Simulation summary

## La2NiAl4Ge2 (103) in I4/mmm, La-terminated, with Al beneath
r2SCAN results
half the trace of the surface stress tensor (tensile positive): 1.4 N/m

## Sc2Mo3Si4 (001) in Pnma, Sc2Mo2-terminated, with Si beneath
r2SCAN results
half the trace of the surface stress tensor (tensile positive): 1.6 N/m

## NdZnAsO (101) in P4/nmm, Nd-terminated, with ZnO beneath
r2SCAN results
remark: 4f levels left out
half the trace of the surface stress tensor (tensile positive): 0.5 N/m

## Ge3O4 (100) in Pbam, GeO-terminated, with O beneath
r2SCAN results
half the trace of the surface stress tensor (tensile positive): -1.2 N/m

## Ag3PO4 in C2/c, (11-1) surface, ending in half a plane of Ag over O
r2SCAN results
half the trace of the surface stress tensor (tensile positive): 1.1 N/m

## CdZn2S3 (010) in Cc, CdZnS-terminated, with S beneath
r2SCAN results
half the trace of the surface stress tensor (tensile positive): 0.1 N/m

## MnAl2Si (10-10) in P6_3/mmc, terminated by a half layer of Si, with MnAl2 beneath
r2SCAN results
half the trace of the surface stress tensor (tensile positive): 1.7 N/m

## Zr4Ir2N (100) in Fd-3m, terminated by a half layer of Zr, with Zr beneath
r2SCAN results
half the trace of the surface stress tensor (tensile positive): 2.4 N/m

## inverse Heusler Fe2CoGe (110), Fe2CoGe-terminated, with Fe2CoGe beneath
r2SCAN results
half the trace of the surface stress tensor (tensile positive): 2.1 N/m

## C14H20CoCuN4O12 (-111) in P-1, H-terminated, with H and O beneath
r2SCAN+rVV10 results
half the trace of the surface stress tensor (tensile positive): 0.4 N/m

## Zr6RhBi2 in P-62m, (10-10) surface, ending in Zr over Bi
r2SCAN results
half the trace of the surface stress tensor (tensile positive): 0.4 N/m

## triclinic NbS3 (10-2), S-terminated, with a half layer of S, S, S, a half layer of Nb, S, S, S, a half layer of S and S beneath
r2SCAN+rVV10 results
half the trace of the surface stress tensor (tensile positive): 0.5 N/m

## Li3RhH6 (101) in Pnma, terminated by H (out of LiH), with Li, Li (out of LiH) and 2 H beneath
r2SCAN results
half the trace of the surface stress tensor (tensile positive): 0.1 N/m

## AgZnAl2 (10-11) in R-3m, terminated by a half layer of Zn, with Al beneath
r2SCAN results
half the trace of the surface stress tensor (tensile positive): 1.4 N/m

## B2 ScIr (111), terminated by a half layer of Ir, with Sc beneath
r2SCAN results
half the trace of the surface stress tensor (tensile positive): 2.3 N/m

## BaTeO3 (001) in P2_1/m, O-terminated, with Te beneath
r2SCAN results
half the trace of the surface stress tensor (tensile positive): 0.8 N/m